NbSn3S8 (P-3m1) (at 1 GPa) was studied in r2SCAN+D3(BJ), where its volume equals 21.9 Å³ per atom.

Mg4Zn2S3Se3 (P3m1, No. 156) (in the Cd4Zn2S3Se3 lattice) was studied in MACE-MPA-0 (machine-learned potential) (remark: without LO-TO splitting), where its top optical phonon equals 322 cm⁻¹.

Within r2SCAN, Ag3SF (R3, No. 146) is found to have an energy of formation of -0.54 eV per atom.

GaBNAs (P-6m2, No. 187) ((0001) in-plane biaxial strain of +1%, no out-of-plane cell relaxation) was studied in PET-OMAD-S+D3(BJ) (machine-learned potential), where its energy relative to the unstrained cell equals 4.803 meV/atom and its mean in-plane stress, positive in tension equals 4.962 GPa.

Within mBEEF, Sc2AsSe (C2/m, No. 12) is found to have a density of states within about 0.4 eV of the Fermi level of 0.436 states/eV per atom.

Ta3TiCN3 (Pm, No. 6) was studied in PBEsol, where its bulk modulus equals 320 GPa.

AuInS2 (P42/m, No. 84) was studied in MN15-L (remark: doubtful), where its mean electron mass equals 1.24 electron masses.

Cd2Zn4S2TeSe3 (C2, No. 5) was studied in HSE06, where its calculated band gap equals 1.93 eV.